Q: What does HSE06 give for Zr2Pt6B in Fm-3m?
A: The E$_{form}$ is -0.9 eV/atom.